[r2SCAN+rVV10] free-standing HfO₂ slab (parent phase: polar orthorhombic Pca21, orientation: (001), cation layers: 6), polar axis ∥ c, per 1×2 cell (52 Å²): 2 adsorbed OH⁻ (+P face), 2 adsorbed H⁺ (−P face), 1 Zr_Hf (outermost cation layer, +P face) (remark: this method missed its lab check): segregation energy from the film's middle (negative if favorable) = -0.102 eV per Zr
[harmonic transition-state theory on optB88-vdW//rev-vdW-DF2] the reaction CH2C(C)O* → CHC(C)O* + H* on Rh(211) (remark: the same calculation in rev-vdW-DF2 missed its lab check on barriers): log10 of the forward rate coefficient in s⁻¹ at 200 °C = 6.3, log10 of the forward rate coefficient in s⁻¹ at 300 °C = 7.7, log10 of the forward rate coefficient in s⁻¹ at 400 °C = 8.6, log10(k_rev/s⁻¹) at 300 °C, per site at unit coverages = 6.9
[HSE06 on r2SCAN geometries] a-In-Ga-O (cation ratio In:Ga = 1:1), In atom (bonded to 5 O; 2.11 Å from the defect) at an O vacancy (charge +2; the missing O was bonded to 2 In and 1 Ga; nearest metals In at 2.1 Å, In at 2.7 Å, Ga at 3.0 Å, Ga at 3.1 Å and Ga at 3.2 Å) (remark: such values missed their lab check, which had only other elements; a learned potential made the glass; includes a lasting rearrangement of the glass): ¹¹⁵In nuclear quadrupole coupling constant (C_Q) = 297 MHz
[PBE0-D3(BJ)//ωB97X-D3(BJ)] ion-pair production in the gas phase (e + Ti(NH₂)₂ → Ti(NH₂)⁺ + NH₂⁻ + e) (remark: not checked against measurements): 0 K thermochemical limit for the reaction = 9.69 eV
[binary-encounter-Bethe (BEB) theory on Hartree-Fock orbitals with an ωB97M-V threshold] gaseous TaCl3(NMe2), name: trichloro(dimethylamido)tantalum (remark: not checked against measurements; Hartree-Fock's electronic state may differ from DFT's): electron-impact total ionization cross section (TICS) at 50 eV = 19.3 Å², electron-impact total ionization cross section (TICS) at 70 eV = 20.5 Å², electron-impact total ionization cross section (TICS) at 100 eV = 19.9 Å², electron-impact total ionization cross section (TICS) at 200 eV = 15.7 Å², electron-impact total ionization cross section (TICS) at 500 eV = 9.17 Å², electron-impact total ionization cross section (TICS) at 1000 eV = 5.54 Å²
[r2SCAN+rVV10] a free-standing (101) film of 5 cation layers cut from tetragonal (P42/nmc) HfO2, indexed on a 3.6 × 3.6 × 5.2 Å cell, with 4 × (O replaced by NH) on each face per 45 Å² cell (remark: not checked against measurements; it may have no barrier to the lower form; sensitive to the arrangement of H; only metastable; the k-mesh can miss a band edge): electron affinity from the bulk CBM, averaged over both surfaces = 0.86 eV
[RPBE//rev-vdW-DF2] IrF6 [Pnma] (remark: not checked against measurements; open d shells are described poorly without a U): formation energy per atom = -1.4 eV atom⁻¹; vs experiment: formation enthalpy -580 kJ/mol (orthorhombic)
[harmonic transition-state theory on RPBE//rev-vdW-DF2] decomposition of adsorbed AlH(hfac) to adsorbed AlH and adsorbed hfac on Ir(111), hfac: hexafluoroacetylacetonate: log10(k_rev/s⁻¹) at 300 °C, per site at unit coverages = 10.9
[r2SCAN+rVV10//rev-vdW-DF2] CH₃NCH₂ on the Al-terminated (110) surface of Al₃Ti (remark: the same calculation in rev-vdW-DF2 missed its lab check on binding energies): ΔG_ads (harmonic approximation, 200 °C, 10 Pa) = -0.05 eV, ΔG_ads (harmonic approximation, 300 °C, 10 Pa) = 0.23 eV, ΔG_ads (harmonic approximation, 400 °C, 10 Pa) = 0.51 eV
[HISS] nitrogen substituting for oxygen in amorphous indium gallium zinc oxide (In:Ga:Zn = 2:1:1), O site, d(O–Zn) = 1.91, 1.95 Å and d(O–In) = 2.18, 2.28 Å in the defect-free cell, EF = E_CBM, chemical potentials from ½N₂ and ½O₂ (remark: a learned potential made the glass; not checked against measurements, and a related check on crystals missed; one site in one model): E_form, charge state +1 = 6.31 eV, E_form, charge state -1 = 3.95 eV
[optB88-vdW//rev-vdW-DF2] TaN(101̄1) surface reaction CH₃O* → CH₃* + O* (ε phase, N-terminated slab) (remark: not checked against measurements): ΔrE for separately adsorbed species = -1.49 eV
[ωB97M-V/SMD//B3LYP-D4 with 12 explicit outer waters] WO₂(HPO₄)(H₂PO₄)(OH)(H₂O)²⁻ (aq), octahedral, singlet, ligand bound by 2 phosphoryl O, protonated at phosphoryl O ×3; ligand, in any protonation state: phosphate: total IAO charge on the outer water molecules = -0.21 e